Formula & Space group & Functional & Result \\
\hline
tetragonal Ag8Se & I4/mmm, tetragonal & r2SCAN & Vzz at the Se nucleus -7.37 ×10²¹ V/m²; EFG asymmetry (Se) 0.00 \\
tetragonal BaPdO2 & P4/mmm, tetragonal & r2SCAN & Vzz at the Ba nucleus -10.1 ×10²¹ V/m²; EFG asymmetry (Ba) 0.00; absolute value of eQV_zz/h at the barium nucleus 57.9 MHz; highest NQR transition frequency for Ba 28.9 MHz; Vzz at the O nucleus 16.5 ×10²¹ V/m²; EFG asymmetry (O) 0.10 \\
monoclinic Mn(NH3)2Cl2 & C2/m, monoclinic & r2SCAN+U+rVV10 & Vzz at the Mn nucleus -8.51 ×10²¹ V/m²; EFG asymmetry (Mn) 0.13; absolute value of eQV_zz/h at the manganese nucleus 67.9 MHz; highest NQR transition frequency for Mn 20.3 MHz; Vzz at the N nucleus -5.90 ×10²¹ V/m²; EFG asymmetry (N) 0.06 \\
huntite-type lanthanum scandium borate & - & r2SCAN & Vzz at the La nucleus -29.4 ×10²¹ V/m²; EFG asymmetry (La) 0.00; absolute value of eQV_zz/h at the lanthanum nucleus 146 MHz; highest NQR transition frequency for La 31.4 MHz; Vzz at the Sc nucleus -4.77 ×10²¹ V/m²; EFG asymmetry (Sc) 0.37 \\
C20H36Sn2 & P-1 & r2SCAN+rVV10 & Vzz at the Sn nucleus 11.4 ×10²¹ V/m²; EFG asymmetry (Sn) 0.40 \\
tetragonal Ba2AgRhO6 & I4/m, tetragonal & r2SCAN & Vzz at the Rh nucleus -5.67 ×10²¹ V/m²; EFG asymmetry (Rh) 0.02 \\
HfIrAl5 & P4/mmm & r2SCAN & Vzz at the Hf nucleus -5.44 ×10²¹ V/m²; EFG asymmetry (Hf) 0.00; absolute value of eQV_zz/h at the hafnium nucleus 443 MHz; highest NQR transition frequency for Hf 95.0 MHz \\
orthorhombic calcium oxalate & Pmna, orthorhombic & r2SCAN & Vzz at the Ca nucleus 1.33 ×10²¹ V/m²; EFG asymmetry (Ca) 0.75; absolute value of eQV_zz/h at the calcium nucleus 1.31 MHz; highest NQR transition frequency for Ca 0.264 MHz \\